First-principles data

formula  space group  theory  result
BaIr2Zn2B  P4/mmm  r²SCAN  magnitude of C_Q(Ir) 466 MHz; highest-frequency Ir NQR line 244 MHz
K2OsO2(OH)4  I4/mmm  r²SCAN  magnitude of C_Q(Os) 527 MHz; highest-frequency Os NQR line 264 MHz
PuIr3B2  P6/mmm  r²SCAN  magnitude of C_Q(B) 0.202 MHz; highest-frequency B NQR line 0.101 MHz
LaHfTiIr2  I-4m2  r²SCAN  magnitude of C_Q(Hf) 1812 MHz; highest-frequency Hf NQR line 388 MHz
CrFeRuGa  Imm2  r²SCAN  magnitude of C_Q(Ga) 8.71 MHz; highest-frequency Ga NQR line 4.73 MHz
CaHfPt  P4/nmm  r²SCAN  magnitude of C_Q(Hf) 1115 MHz; highest-frequency Hf NQR line 239 MHz; main component V_zz of the EFG tensor at Pt -16.0 ×10²¹ V/m²; asymmetry parameter η of the Pt EFG tensor 0.00
Ba2AuS3  Immm  r²SCAN+rVV10  magnitude of C_Q(Au) 414 MHz; highest-frequency Au NQR line 219 MHz
Li4GeIrO6  C2  r²SCAN  magnitude of C_Q(Ir) 598 MHz; highest-frequency Ir NQR line 303 MHz
LaAu2Zn4  P42/mnm  r²SCAN  magnitude of C_Q(Au) 278 MHz; highest-frequency Au NQR line 140 MHz
MoRuRhPt  Pmmm  r²SCAN  magnitude of C_Q(Ru) 15.2 MHz; highest-frequency Ru NQR line 4.46 MHz; asymmetry parameter η of the Rh EFG tensor 0.18; main component V_zz of the EFG tensor at Pt 3.13 ×10²¹ V/m²; asymmetry parameter η of the Pt EFG tensor 0.48
Ti3Ir3Ge2Si  P-62m  r²SCAN  magnitude of C_Q(Ir) 99.3 MHz; highest-frequency Ir NQR line 56.0 MHz; main component V_zz of the EFG tensor at Ge -0.08 ×10²¹ V/m²; magnitude of C_Q(Ge) 0.372 MHz; highest-frequency Ge NQR line 0.062 MHz
Ba2Rh3Ir2B4  Fmmm  r²SCAN  magnitude of C_Q(Ir) 679 MHz; highest-frequency Ir NQR line 339 MHz
Ca2Pd4AuAs3  P-4m2  r²SCAN  magnitude of C_Q(Au) 57.8 MHz; highest-frequency Au NQR line 28.9 MHz
Ti3Mo2Ir  Cmmm  r²SCAN  magnitude of C_Q(Ir) 382 MHz; highest-frequency Ir NQR line 192 MHz
Y2NiIrGa4  Amm2  r²SCAN  magnitude of C_Q(Ir) 151 MHz; highest-frequency Ir NQR line 75.4 MHz
ZrTiAgAu  P4mm  r²SCAN  magnitude of C_Q(Au) 227 MHz; highest-frequency Au NQR line 113 MHz
SrAu6Al  R-3m  r²SCAN  magnitude of C_Q(Au) 171 MHz; highest-frequency Au NQR line 88.3 MHz
MgIrIn  P42/mmc  r²SCAN  magnitude of C_Q(Ir) 429 MHz; highest-frequency Ir NQR line 215 MHz
Ca2Ni3IrGe4  P-4m2  r²SCAN  magnitude of C_Q(Ir) 11.5 MHz; highest-frequency Ir NQR line 5.73 MHz
SrIr2Zn  R-3m  r²SCAN  magnitude of C_Q(Ir) 247 MHz; highest-frequency Ir NQR line 123 MHz
KAuSe2  P4/mbm  r²SCAN+rVV10  magnitude of C_Q(Au) 291 MHz; highest-frequency Au NQR line 149 MHz
Mg2Rh9Ir  P4/mmm  r²SCAN  magnitude of C_Q(Ir) 51.4 MHz; highest-frequency Ir NQR line 25.7 MHz
Sr2Cu3AuAl4  P-4m2  r²SCAN  magnitude of C_Q(Au) 29.8 MHz; highest-frequency Au NQR line 14.9 MHz
Mn2IrTe6  P-31m  r²SCAN+rVV10  magnitude of C_Q(Ir) 72.9 MHz; highest-frequency Ir NQR line 36.4 MHz
CaLaAg  I4mm  r²SCAN  magnitude of C_Q(La) 31.2 MHz; highest-frequency La NQR line 6.70 MHz; main component V_zz of the EFG tensor at Ag 1.39 ×10²¹ V/m²
Ti3VMn2  P4/mmm  r²SCAN  magnitude of C_Q(Mn) 12.6 MHz; highest-frequency Mn NQR line 3.79 MHz
NiRh3Ir  P-1  r²SCAN  magnitude of C_Q(Ir) 53.3 MHz; highest-frequency Ir NQR line 29.2 MHz
ZrPt5Au2  Fmmm  r²SCAN  magnitude of C_Q(Au) 81.9 MHz; highest-frequency Au NQR line 41.4 MHz
MgIrPd2B  P4/mmm  r²SCAN  magnitude of C_Q(Ir) 449 MHz; highest-frequency Ir NQR line 224 MHz; main component V_zz of the EFG tensor at Pd 2.88 ×10²¹ V/m²; asymmetry parameter η of the Pd EFG tensor 0.26; magnitude of C_Q(Pd) 45.9 MHz; highest-frequency Pd NQR line 13.6 MHz
Hf2IrAl3  P63/mmc  r²SCAN  magnitude of C_Q(Ir) 144 MHz; highest-frequency Ir NQR line 72.2 MHz
CaIrZnSn  Cmc21  r²SCAN  magnitude of C_Q(Ir) 295 MHz; highest-frequency Ir NQR line 149 MHz
Li6Ir2Ga  R-3m  r²SCAN  magnitude of C_Q(Ir) 141 MHz; highest-frequency Ir NQR line 70.7 MHz